Simulation summary

HSE06 predicts that hafnium on the scandium site (Hf_Sc) in Sc2TiRh5B2 (P4/mbm) (1 of 8 replaced) has a near-Fermi-level density of states (DOS, window half-width ≈ 0.4 eV) of 0.196 states/eV per atom. r2SCAN+SOC predicts that a neutral niobium vacancy defect (Vac_Nb) (14-fold site) in TiNb2As (P1) (32-atom host supercell) has a near-Fermi-level density of states (DOS, window half-width ≈ 0.4 eV) of 0.798 states/eV per atom. LDA gives a neutral gold-on-zirconium antisite defect (Au_Zr) in Zr4AuGa (P4/mcc) (24-atom host supercell) a near-Fermi-level density of states (DOS, window half-width ≈ 0.4 eV) of 1.083 states/eV per atom. HSE06 predicts that a neutral scandium vacancy defect (Vac_Sc) in YScAsSe (R3m) (28-atom host supercell) has a near-Fermi-level density of states (DOS, window half-width ≈ 0.4 eV) of 0.373 states/eV per atom. BEEF-vdW predicts that Ir substituting for Co (next to 5 Co, 8 Fe and 1 Ni) in Fe6Co4PtNi (Amm2) (1 in 12) has a near-Fermi-level density of states (DOS, window half-width ≈ 0.4 eV) of 0.920 states/eV per atom, a spin polarisation of the electronic states near the Fermi level of -61.21 % and a largest local magnetic moment (spin contribution) of 2.730 Bohr magnetons. r2SCAN gives a neutral titanium vacancy defect (Vac_Ti) (15-fold site) in Ti10ZnSb5 (C2) (32-atom host supercell) (remark: doubtful: the average over energy may be far from the value at the Fermi level itself, and can even change the other way) a near-Fermi-level density of states (DOS, window half-width ≈ 0.4 eV) of 0.858 states/eV per atom. vdW-DF-cx predicts that strontium on the barium site (Sr_Ba) (site 2 of 2) in Ba2NiP (R3m) (1 of 14 replaced) has a near-Fermi-level density of states (DOS, window half-width ≈ 0.4 eV) of 0.605 states/eV per atom. r2SCAN gives Ag substituting for Al in NiAl2O4 (I41/amd) (1 in 8) a near-Fermi-level density of states (DOS, window half-width ≈ 0.4 eV) of 0.101 states/eV per atom, a spin polarisation of the electronic states near the Fermi level of -72.27 %, a net spin magnetisation per cell of 10 Bohr magnetons and a largest local magnetic moment (spin contribution) of 1.709 Bohr magnetons. PBEsol gives a neutral tantalum-on-niobium antisite defect (Ta_Nb) in TaNbW6 (Cmmm) (32-atom host supercell) a near-Fermi-level density of states (DOS, window half-width ≈ 0.4 eV) of 0.415 states/eV per atom. r2SCAN+SOC predicts that a neutral lanthanum vacancy defect (Vac_La) (next to 2 Ge, 3 P and 1 Se) in La4GeP2Se (P2/m) (32-atom host supercell) has a near-Fermi-level density of states (DOS, window half-width ≈ 0.4 eV) of 0.429 states/eV per atom. r2SCAN+SOC predicts that W2MoPd (P4/nmm) (remark: doubtful: the average over energy may be far from the value at the Fermi level itself, and can even change the other way) has a near-Fermi-level density of states (DOS, window half-width ≈ 0.4 eV) of 0.690 states/eV per atom. HSE06 gives platinum (Pt) (I4/mmm) a near-Fermi-level density of states (DOS, window half-width ≈ 0.4 eV) of 0.880 states/eV per atom. PBEsol predicts that gallium on the tin site (Ga_Sn) (next to 2 Ag, 6 Cu and 4 Ni) in Ni4AgCu4Sn3 (Cm) (1 of 9 replaced) has a near-Fermi-level density of states (DOS, window half-width ≈ 0.4 eV) of 0.499 states/eV per atom. rVV10 predicts that Pt5S4Se6 (P-3m1) has a near-Fermi-level density of states (DOS, window half-width ≈ 0.4 eV) of 0.268 states/eV per atom. r2SCAN-L predicts that gold on the copper site (Au_Cu) in AgCuNiSn (Ama2) (1 of 8 replaced) has a near-Fermi-level density of states (DOS, window half-width ≈ 0.4 eV) of 0.433 states/eV per atom. MS0 gives a neutral indium-on-iridium antisite defect (In_Ir) in IrInO4 (P2_1/c) (24-atom host supercell) a near-Fermi-level density of states (DOS, window half-width ≈ 0.4 eV) of 0.492 states/eV per atom.